{"compound": "α-cristobalite SiO₂(101) surface with 4.9 single silanol groups per nm²", "system": "C atom (in a molecule with no bond to the surface; bonded to 3 F and C; one of 2 alike) of intact adsorbed hexafluoroacetylacetone (enol), θ = 0.61 nm⁻²", "method": "PBEsol ΔSCF on r²SCAN+rVV10 geometries", "remark": "not checked against measurements", "core-level C 1s binding-energy shift (relative to C bonded to 3 F and C in gaseous Hhfac, 1.32, 1.34, 1.35 and 1.54 Å from its heavy neighbours) [eV]": -0.01}
{"compound": "pristine α-Al₂O₃(0001)", "system": "C atom (bonded to 3 H and C; 3.1 Å above the adsorbate-free surface's top heavy atom) of intact adsorbed Ru(EtCp)2, θ = 0.73 nm⁻²", "method": "HSE06 ΔSCF on r²SCAN+rVV10 geometries", "remark": "not checked against measurements", "core-level C 1s binding-energy shift (relative to C bonded to 3 H and C in gaseous Ru(EtCp)2) [eV]": -0.01}
{"compound": "bare Ru(0001) surface", "system": "C atom (bonded to 2 H and 2 C) of intact adsorbed 3-hexyne, θ = 0.99 nm⁻²", "method": "r²SCAN ΔSCF on r²SCAN+rVV10 geometries", "remark": "not checked against measurements", "core-level C 1s binding-energy shift (relative to C bonded to 2 H and 2 C in gaseous hexyne, after adding the adsorbate-free surface's work function) [eV]": -1.60, "initial-state part of the C 1s shift (relative to C bonded to 2 H and 2 C in gaseous hexyne, after adding the adsorbate-free surface's work function) [eV]": 0.84, "final-state (screening) part of the C 1s shift (relative to C bonded to 2 H and 2 C in gaseous hexyne, after adding the adsorbate-free surface's work function) [eV]": -2.44}
{"compound": "hydroxylated monoclinic HfO2(-111), with 2.3 terminal OH and 2.3 bridging OH per nm²", "system": "C atom (in C2H6HfO2; bonded to 3 H and O; C-O 1.40 Å) of the adsorbed product of the step O-H* + O-Hf(OMe)3* → (O)2Hf(OMe)2* + MeOH (earlier: Hf(OMe)4 monomer binds at O-H and loses OMe as MeOH), coverage 0.76 per nm²", "method": "r²SCAN ΔSCF on r²SCAN+rVV10 geometries", "remark": "not checked against measurements; the product may have lower forms", "core-level C 1s binding-energy shift (relative to C bonded to 3 H and O in gaseous Hf(OMe)4) [eV]": -0.16, "initial-state part of the C 1s shift (relative to C bonded to 3 H and O in gaseous Hf(OMe)4) [eV]": 0.59, "final-state (screening) part of the C 1s shift (relative to C bonded to 3 H and O in gaseous Hf(OMe)4) [eV]": -0.75}